{"formula": "ordered Hf0.75Zr0.25S2", "sg": "Pm", "xc": "r²SCAN+D3(BJ)", "volume per atom [Å3/atom]": 22.7}
{"formula": "CsRbIBr", "sg": "Imm2", "xc": "GGA-PBEsol", "bulk modulus B [GPa]": 11}
{"formula": "LiICl", "sg": "P1", "xc": "HSE06", "formation energy per atom [eV/atom]": -1.15}
{"formula": "SrCuBiTe3", "sg": "P21/m", "xc": "GGA-PBEsol", "density ρ [g/cm³]": 6.684, "mean NN distance [Å]": 2.905, "lattice constant a [Å]": 9.254, "lattice parameter b [Å]": 4.325, "cell parameter along the c axis [Å]": 9.409, "β angle of the conventional unit cell [°]": 101.4}